First-principles data

We ran rev-vdW-DF2 on cyclo[C(CC)CCHCCHCH]* → cyclo[C(CC)CCCCHCH]* + H* on Ru(10-11) (remark: this method missed its lab check) and found that its barrier height from the adsorbed reactant to the transition state is 1.00 eV.